DFT results

Calculations on ZrCuP2 in P4/nmm, #129 with PET-OMAD-S (machine-learned potential) yield an atomic volume of 15 Å^3/atom.
Calculations on Sn2PbS2Se in Cmc2_1, #36 with HISS yield a calculated minimum vertical band gap of 0.616 eV.
With HSE, we obtain for P_N (site 5 of 8) in Al4Sc3YN8 in Cm, #8 (3.12% P-doped) (remark: doubtful: the cells may differ in a second way, such as a distortion that only some of them made, so their differences needn't come from the stated change) a calculated largest energy gap near the Fermi level of 2.075 eV and a calculated occupied-unoccupied gap of 2.075 eV.
Calculations on Nb2TaHf4C7 in Cm, #8 with rev-vdW-DF2 yield an atomic volume of 12 Å^3/atom.
With r2SCAN+D3(BJ)-ATM, we obtain for Ta_Mo in monoclinic double perovskite MoCaSr2O6 (substitution level 1/4) a cell spin magnetic moment of 1 Bohr magnetons and a highest spin moment of any atom of 0.194 Bohr magnetons.
With HSE, we obtain for the (11-20) surface of Zr2S3 in R-3 (6.1 Å film) (remark: doubtful: it includes the strain energy of another functional's geometry) a specific surface energy of 0.6 J/m2.
Calculations on AlCu4Sc in F-43m, #216 with HSE yield an average DOS within approximately ±0.4 eV of the Fermi level of 0.217 states/eV per atom.
With r²SCAN, we obtain for Ga substituting for Hg (site 1 of 2) in MgHg3Te4 in I-42m (1 in 12) an a of 6.545 Å, a lattice constant c of 13.09 Å, an average distance from the dopant site to its 4 nearest neighbors of 2.708 Å and a change in average atomic volume of -0.018 %.